First-principles data

At the PBE level, Hf1 Mo1 N2 (space group Imm2, no. 44) (ε_[100] = -0.5%, uniaxial) shows a maximum first-shell bond length around nitrogen of 2.287 angstrom and a mean ε_trans of 0.113 %.

At the PBEsol level, Al2 Ga1 In1 N4 (space group Pm, no. 6) (biaxially strained by +2.4% in the (010) plane) shows a maximum first-shell bond length around nitrogen of 2.186 angstrom and an ε_⊥ (normal to the (010) plane) of -1.454 %.

According to PBEsol, Al3 N8 Ta3 (space group Pm, no. 6) (biaxially strained by -0.75% in the (001) plane) has a maximum first-shell bond length around nitrogen of 2.170 angstrom and an ε_⊥ (normal to the (001) plane) of 0.730 %.

At the LDA level, gamma-P3N5 (space group Imm2) (-1.2% biaxial strain in the (001) plane) shows a maximum first-shell bond length around nitrogen of 1.727 angstrom and an ε_⊥ (normal to the (001) plane) of 0.404 %.